Simulation summary

With r²SCAN+rVV10, we obtain for a surface Ge atom (bonded to Si and 3 Ge; 1.2 Å below the surface's top heavy atom; one of 3 alike) of H:Si0.5Ge0.5(100)-(2×1) with both atoms of every dimer singly H-terminated (remark: one random arrangement of the alloy) a r(Ge-Si) of 2.39 Å, a shortest Ge–Ge bond length of 2.43 Å and a maximum Ge–Ge bond length of 2.46 Å.